According to rev-vdW-DF2, SiCl4 adsorbed on bare RuAl(110) (coverage 1.00 per nm², intact) (remark: the same calculation in r2SCAN+rVV10 missed its lab check; at best metastable, as a reacted form is lower in r2SCAN+rVV10) has an adsorption energy (negative if bound) of -0.74 eV. At the optB88-vdW//rev-vdW-DF2 level, MoH2Cp2 adsorbed on Mo(110) precovered with 6.8 O per nm² (periodic surface cell of 1.75 square nanometres) (remark: the same calculation in rev-vdW-DF2 missed its lab check on clean surfaces) shows an adsorption energy (negative if bound) of -2.90 eV. At the CCSD(T)-corrected RPA+rSE//r2SCAN+rVV10 level, H2O on α-quartz SiO2(0001) with 9.7 geminal silanols per nm² (intact molecule, surface coverage 0.70 nm^-2) (remark: this method missed its lab check) shows an adsorption energy (negative if bound) of -0.45 eV. At the vdW-DF2 level, tricarbonyl(2,3-dimethylbutadiene)ruthenium adsorbed on Co(0001), with a full layer of H in fcc hollows (intact molecule, surface coverage 1.19 nm^-2) (remark: not checked against measurements) shows an adsorption energy (negative if bound) of -0.58 eV. At the RPBE//rev-vdW-DF2 level, CO adsorbed on the O-precovered Al-terminated θ-CuAl2(001) surface (10.9 O atoms/nm²) (periodic surface cell of 1.46 square nanometres) (remark: the same calculation in rev-vdW-DF2 missed its lab check on clean surfaces; the surface itself rearranges; the layer rearranges into a higher form than its reference, and a lower one may exist; an adsorbed state may be short-lived; the layer has a lower arrangement that the search missed; may include a further rebuilding of the surface) shows an adsorption energy (negative if bound) of -0.18 eV and a change in adsorption energy from the clean surface (positive if weaker) of 0.04 eV. According to rev-vdW-DF2, aniline adsorbed on W(110), with half a layer of O in threefold hollows (2×1) (intact molecule, surface coverage 0.88 nm^-2) (remark: not checked against measurements) has an adsorption energy (negative if bound) of -1.19 eV. At the RPBE-D3//r2SCAN+rVV10 level, benzaldehyde adsorbed on hydroxylated monoclinic ZrO2(-111), with 4.5 bridging OH per nm² (intact molecule, surface coverage 0.75 nm^-2) (remark: not checked against measurements; a bond of the surface opens) shows an adsorption energy (negative if bound) of -1.01 eV. According to RPBE//rev-vdW-DF2, C2H2 adsorbed on Si-terminated TiSi2(111) (Strukturbericht C54) (remark: the same calculation in rev-vdW-DF2 missed its lab check) has an adsorption energy (negative if bound) of -1.85 eV and a formation energy (against CH4(g) and H2(g)) of 2.69 eV. According to rev-vdW-DF2, SiF3I on tetragonal WSi2(112) with Si termination (remark: this method missed its lab check) has an adsorption energy (negative if bound) of -0.38 eV and a formation energy (against HF(g), SiH4(g), HI(g) and H2(g)) of -4.80 eV. At the vdW-DF2 level, Zr(NMe2)4 adsorbed on bare CoSi2(111), ending in a Si-Co-Si trilayer (intact molecule, surface coverage 0.91 nm^-2) (remark: not checked against measurements) shows an adsorption energy (negative if bound) of -1.62 eV. At the r2SCAN+rVV10 level, CH2 adsorbed on hydroxylated monoclinic HfO2(-111), with 2.3 terminal OH and 2.3 bridging OH per nm² (coverage 0.76 per nm², intact) (remark: not checked against measurements; at best metastable, as a reacted form is lower in r2SCAN+rVV10; a bond of the surface opens) shows an adsorption energy (negative if bound) of -2.62 eV. At the rev-vdW-DF2 level, CH3CH2CH2CH3 adsorbed on Si-terminated ZrSi2(021) (axes c < a < b) (remark: this method missed its lab check) shows an adsorption energy (negative if bound) of -0.36 eV and a formation energy (against CH4(g) and H2(g)) of 1.59 eV. At the r2SCAN+rVV10 level, AlMe adsorbed on hydroxylated α-Al2O3(0001), with 15.3 bridging OH per nm² (intact molecule, surface coverage 0.73 nm^-2) (remark: not checked against measurements; at best metastable, as a reacted form is lower in r2SCAN+rVV10; a bond of the surface opens) shows an adsorption energy (negative if bound) of -1.07 eV. According to r2SCAN+rVV10, H atom adsorbed on the clean Ti(0001) surface (coverage of 0.84 nm⁻²) (remark: this method missed its lab check; the slab's magnetism is unchecked; the slab's magnetism is probably much exaggerated) has an adsorption energy (negative if bound) of -3.54 eV and an adsorption energy (against half a free H2 molecule) of -1.21 eV. At the HSE06-D3//r2SCAN+rVV10 level, MeOH adsorbed on amorphous Si2N2O with 1.7 NH2, 3.4 OH and 3.4 NH per nm² (intact molecule, surface coverage 0.85 nm^-2) (remark: not checked against measurements; one small patch, and a learned potential made the glass; the surface is metastable, as it has a lower form) shows an adsorption energy (negative if bound) of -0.93 eV. According to RPA@PBEsol//r2SCAN+rVV10, HCl adsorbed on graphite(0001) (intact molecule, surface coverage 0.77 nm^-2) (remark: not checked against measurements) has an adsorption energy (negative if bound) of -0.13 eV. According to vdW-DF2, N2H4 adsorbed on Ru(0001)-(2×2)-O with 0.25 ML O in hcp hollows (intact molecule, surface coverage 0.99 nm^-2) (remark: not checked against measurements) has an adsorption energy (negative if bound) of -1.33 eV. At the ωB97M-V//r2SCAN+rVV10 level, benzotriazole adsorbed on β-Si3N4(0001) with 6.0 F and 6.0 NH per nm² (intact molecule, surface coverage 0.67 nm^-2) (remark: not checked against measurements) shows an adsorption energy (negative if bound) of -0.73 eV. According to ωB97M-V//r2SCAN+rVV10, tBuNH2 adsorbed on Si0.5Ge0.5(100)-(2×1), with one H on each dimer atom (intact molecule, surface coverage 0.82 nm^-2) (remark: not checked against measurements; one random arrangement of the alloy) has an adsorption energy (negative if bound) of -0.42 eV. According to ωB97M-V//r2SCAN+rVV10, benzene adsorbed on bare monoclinic WO3(001) (intact molecule, surface coverage 0.92 nm^-2) has an adsorption energy (negative if bound) of -0.63 eV. At the r2SCAN+rVV10//rev-vdW-DF2 level, NiCp(NO) adsorbed on Ni(111) (remark: the same calculation in rev-vdW-DF2 missed its lab check) shows an adsorption energy (negative if bound) of -2.57 eV and a formation energy (against Ni(s), CH4(g), NH3(g), H2O(g) and H2(g)) of 7.82 eV. According to HSE06-D3//r2SCAN+rVV10, Ti(OiPr)4 adsorbed on 4H-SiC(0001), with one H on each top Si atom (intact molecule, surface coverage 0.64 nm^-2) (remark: not checked against measurements) has an adsorption energy (negative if bound) of -0.98 eV. At the ωB97M-V//r2SCAN+rVV10 level, MgCp2 adsorbed on bare AlN(10-10) (coverage 1.08 per nm², intact) (remark: not checked against measurements; partly dissociated, with a bond stretched by over 18%) shows an adsorption energy (negative if bound) of -3.60 eV. At the vdW-DF2 level, AlMe2Cl on the clean (110) surface of niobium (intact molecule, surface coverage 0.81 nm^-2) (remark: the same calculation in r2SCAN+rVV10 missed its lab check; counts from the monomer, though the vapour can be largely dimers; at best metastable, as a reacted form is lower in r2SCAN+rVV10) shows an adsorption energy (negative if bound) of -1.25 eV.